Calculated properties

Q: What does rev-vdW-DF2 give for the band of the Si-O stretch of OH bonded to Si (mixed with the motion of the slab's own bonds; the higher in wavenumber of 2 such; 2 modes per cell) at the reacting site after the step O-H* + Mo(NtBu)2(NMe2)2 → O-Mo(NtBu)2(NMe2)* + HNMe2 on (101)-oriented alpha-cristobalite SiO2 with 4.9 Q3 Si-OH surface sites per nm² (1.6 nm² supercell) (remark: the product may have lower forms)?
A: The mean length of the stretching bonds is 1.633 Å.